Simulation summary

Calculations on orthorhombic Mo3Ni11C2 (No. 65) with DFT-r2SCAN (remark: the magnetic order is undecided) yield a largest site-resolved magnetic moment of 0.49 μ_B, a μ0M of 0.20 T, a magnitude of the spin polarization at the Fermi level of 4 % and an energetic preference for ferromagnetism over the lowest-lying alternative ordering of 2 meV per magnetic atom. With r2SCAN+U, we obtain for Ca2FeScO6 (P21/c) a largest site-resolved magnetic moment of 2.69 μ_B, a μ0M of 0.00 T and an energetic preference for ferromagnetism over the lowest-lying alternative ordering of -7.4 meV per magnetic atom. Calculations on W8Fe2Al (P4/nmm) with DFT-r2SCAN (remark: the magnetic order is undecided) yield a largest site-resolved magnetic moment of 2.71 μ_B, a μ0M of 0.31 T, a magnitude of the spin polarization at the Fermi level of 17 % and an energetic preference for ferromagnetism over the lowest-lying alternative ordering of 0.0 meV per magnetic atom. With DFT-r2SCAN, we obtain for orthorhombic Mn7Si2B6 (No. 59) (remark: the magnetic order is undecided) a largest site-resolved magnetic moment of 2.26 μ_B, a μ0M of 0.80 T, a magnitude of the spin polarization at the Fermi level of 9 % and an energetic preference for ferromagnetism over the lowest-lying alternative ordering of -14 meV per magnetic atom.